MACE-MPA-0 (machine-learned potential) gives Ca₃InNSb₂ (space group Immm) a compression modulus of 46 GPa.
PET-OMat-S (machine-learned potential) gives Hf2PdSi2 (space group C2/m) an enthalpy of formation of -0.86 eV per atom.